Computed values

[HSE] trigonal Zr3MoAl2N2 in P3m1, vanadium replacing zirconium (site 1 of 3), 1 of 12 replaced: mean density of states in a window of roughly ±0.4 eV centred on EF = 0.354 states/eV per atom
[r2SCAN+rVV10] monoclinic SnZnSeTe in Cm, neutral selenium vacancy defect (Vac_{Se}), 36-site supercell, all Δμ = 0 relative to the elemental phases: defect formation enthalpy ΔHf = 2.12 eV
[EAM (force field)] tetragonal TaCo2Al5 in I4/mmm, (100) slab, 9.7-Å-thick slab: surface energy γ = 1.22 J m-2
[PET-MAD-S 1.6 (machine-learned potential)] Nb3Cu2 in I4/mmm, (110) surface, 6.9 Å film: surface energy γ = 2.03 J m-2
[GAM] tetragonal CaAg2Ga2 in P4/nmm, (100) slab, 6.4-Å-thick slab (remark: doubtful: it includes the strain energy of another functional's geometry): surface energy γ = 0.60 J m-2
[r²SCAN] rhombohedral SrNi4O8 in R-3m, beryllium replacing oxygen (Be_{O}) (site 1 of 2), 1 of 16 replaced: mean density of states in a window of roughly ±0.4 eV centred on EF = 0.191 states/eV per atom, near-EF spin polarization = 33.30 %, total spin magnetic moment of the cell = 6.459 Bohr magnetons, highest spin magnetic moment among all atomic sites = 1.658 Bohr magnetons
[GGA-PBEsol] K2NaLi3Ni2O4 in C222: volume = 13.5 Å³ per atom
[r²SCAN] trigonal GaB2P3 in P3m1: lattice parameter a = 3.412 Å, cell parameter along the c axis = 17.05 Å
[MVS] L12 NbRu3, silicon replacing niobium (Si_{Nb}), 12.5% Si substitution: mean density of states in a window of roughly ±0.4 eV centred on EF = 1.051 states/eV per atom
[PBE0@PBE] monoclinic ordered W0.5Mo0.5S1.5Se0.5 in Pm, 2D sheet, 2-layer (remark: doubtful): E_vac − E_VBM = 6.21 eV
[r²SCAN] orthorhombic Ta5Nb3Ru in Imm2: ρ = 13.57 g/cm³, average nearest-neighbour interatomic distance = 2.802 Å, lattice parameter a = 3.268 Å, length of lattice vector b = 9.814 Å, cell parameter along the c axis = 9.800 Å, Ta–neighbour distance averaged over the 8 closest atoms = 2.838 Å
[BEEF-vdW] orthorhombic SnPtO4 in Cmmm, (100) slab, 6.5-Å-thick slab: surface energy γ = 1.17 J m-2
[PBEsol+SOC] cubic HfCrFeAl in F-43m, (110) slab, 4.3-Å-thick slab: net magnetic moment μ = 0.89 μB/atom
[GGA-PBEsol] tetragonal LaAgO in P4/nmm, manganese replacing silver (Mn_{Ag}), 1 of 8 replaced (remark: doubtful: the moment doesn't fit the electron count, so bands are partly filled on this k-mesh): total spin magnetic moment of the cell = 4.444 Bohr magnetons, highest spin magnetic moment among all atomic sites = 4.173 Bohr magnetons
[HISS] orthorhombic Ir2Rh in Immm, (001) slab, 16.2-Å-thick slab: workfunction = 4.68 eV
[MS1] Rb2N3I in P4/mbm, (100) surface, 15.5 Å film: E_vac − E_VBM = 5.29 eV
[HISS] CdMn2Br6, 2D sheet: E_vac − E_VBM = 8.03 eV
[r²SCAN] orthorhombic Ba2CuO3 in Immm, ruthenium replacing copper (Ru_{Cu}), 1 of 5 replaced: mean density of states in a window of roughly ±0.4 eV centred on EF = 0.106 states/eV per atom, near-EF spin polarization = -1.09 %, total spin magnetic moment of the cell = 4 Bohr magnetons, highest spin magnetic moment among all atomic sites = 1.782 Bohr magnetons
[HSE] Ge7Si5 in Pm: calculated largest eigenvalue gap in the neighborhood of the Fermi level = 1.092 eV, calculated occupied-unoccupied gap = 1.092 eV
[LAK] BiSb3Se4Te2, bromine replacing tellurium (Br_{Te}) (next to 1 Bi and 5 Sb) in a sheet, 1 of 4 replaced: workfunction = 4.48 eV
[r2SCAN+D3(BJ)] trigonal ZrSn2S2Se4 in P3m1, lead replacing tin (Pb_{Sn}) (next to 3 S and 3 Se), 1 of 8 replaced: substitution energy E_sub = 1.16 eV
[SevenNet-0 (machine-learned potential)] monoclinic SnPb5O8 in P2/m: bulk modulus B0 = 34 GPa
[MS2] rhombohedral Sb4SiSe7S in R3m: volume = 28.3 Å³ per atom
[rev-vdW-DF2] orthorhombic CaPtP in Pmc21, (110) slab, 11.5-Å-thick slab: E_vac − E_VBM = 3.73 eV